bixbyite Sc2O3, pair made of a vacancy on the O sublattice and interstitial H, charge +1 / r²SCAN (remark: such values missed their lab check, which had only other elements; the H fills the vacancy) / scandium 2p initial-state chemical shift in binding energy, referenced to the perfect lattice and averaged over the 2 atoms in the lower-valued of 2 distinct sets lying 2.2 Å from the centre of the defect 0.29 eV / scandium 2p initial-state chemical shift in binding energy, referenced to the perfect lattice and averaged over the 2 atoms in the higher-valued of 2 distinct sets lying 2.2 Å from the centre of the defect 0.34 eV
wurtzite AlN (space group P63mc), Ga on Al's site next to Li on Al's site, charge +1, spin 3/2, about Cs symmetry, nucleus: Al with 4 N at 1.87 to 1.89 Å, 1.89 Å from the atom with the most spin, mean of 2 alike / PBEsol on HSE06 geometries (remark: the isotropic part lacks core polarization) / ²⁷Al isotropic hyperfine coupling constant -6.73 MHz / ²⁷Al dipolar hyperfine coupling b (A∥ = a_iso + 2b) 0.36 MHz
polar orthorhombic (Pca21) Hf0.5Zr0.5O2 with Be on 3.12% of the cation sites and compensating vacancies on 1.56% of the O sites, (001) film at -2% biaxial strain, one quasi-random Zr16Hf15BeO63 cell, uniform polarization reversal with the polar and spacer layers swapping roles / r²SCAN+rVV10 / saddle-point volume per cation site 32.54 Å3 / calculated energy gap (at the transition state) 4.49 eV
alpha-Ge, pair made of a substitutional P impurity and a vacancy, net spin 1 μB at charge -2 and 0 μB at charge -3 / DD-r²SCAN (remark: less sure for a partly filled level) / (3-/2-) defect level above the top of the valence band 0.58 eV / (3-/2-) defect level below the bottom of the conduction band 0.12 eV